First-principles data

Within r2SCANh, rhombohedral LaGaO3 is found to have a net magnetic moment μ of 0.00 μ_B/atom.
cubic Nb3Au [Pm-3n] was studied in r²SCAN (remark: the magnetic order is undecided), where its net magnetic moment μ equals 0.17 μ_B/atom.
Within r2SCAN+rVV10, orthorhombic Hg3Te2I2 [Cmm2] is found to have a net magnetic moment μ of 0.00 μ_B/atom.
Ba4MgTiNb2O12 [R-3m] was studied in r²SCAN, where its net magnetic moment μ equals 0.00 μ_B/atom.
Within r2SCAN+rVV10, luzonite-type In0.25Ga0.75As is found to have a net magnetic moment μ of 0.00 μ_B/atom.
Rb2NiAs2 [Cmcm] was studied in r2SCAN+rVV10, where its net magnetic moment μ equals 0.00 μ_B/atom.
orthorhombic Rb2PbO3 [Cmc21] was studied in r²SCAN, where its net magnetic moment μ equals 0.00 μ_B/atom.
Within r²SCAN, rutile CrO2 [P42/mnm] is found to have a net magnetic moment μ of 0.67 μ_B/atom. Measurements on it find a saturation moment per atom of 0.67 μB (rutile, magnetization).
Within r2SCAN+rVV10, tetragonal ZnO [P42/mnm] is found to have a net magnetic moment μ of 0.00 μ_B/atom. Experimentally, ZnO (P63mc) has a saturation moment per atom of 0.0045 μB (298 K, defect-induced magnetism, 480 nm thick film, maximum versus thickness; bulk is diamagnetic, SQUID magnetometry).
Within r²SCAN, orthorhombic Y3Ru3Ga [Cmcm] is found to have a net magnetic moment μ of 0.00 μ_B/atom.
Within r²SCAN, hexagonal NH4Ga3F9 [P63mc] is found to have a net magnetic moment μ of 0.00 μ_B/atom.
Within r2SCAN+rVV10, trigonal NiW2S6 [P-3m1] is found to have a net magnetic moment μ of 0.00 μ_B/atom.